Calculated properties

Compound, Symmetry, System, Method, Remark, Surface formation energy [J/m^2], measured
Ni2CuSn, No. 40, "(100) surface plane, 4.2 Å thick layer", r2SCAN, doubtful: it includes the strain energy of another functional's geometry, 1.2, -
Ag, No. 166, "(0001) surface plane, 7.3 Å thick layer", PET-OMat-S (machine-learned potential), -, 0.7, Ag (Fm-3m): mean surface energy 1.13 J/m²
TiAl2, Cmmm, "(100) surface, 5.9 Å film", PBEsol, -, 1.9, -
NaAlGe, No. 129, "(100) surface plane, 8.4 Å thick layer", RPBE, doubtful: it includes the strain energy of another functional's geometry, 0.5, -
TiMoN2, P-3m1, "(10-10) surface, 4.9 Å film", PBE, doubtful: it includes the strain energy of another functional's geometry, 1.8, -
Li3Ga2AlO6, No. 12, "(010) surface plane, 8.6 Å thick layer", PBEsol, -, 1.7, -
TaW, No. 65, "(010) surface plane, 13.8 Å thick layer", EAM (force field), -, 2.3, -
Y4CdAs4S, R3m, "(11-20) surface, 6.8 Å film", PBE, -, 0.6, -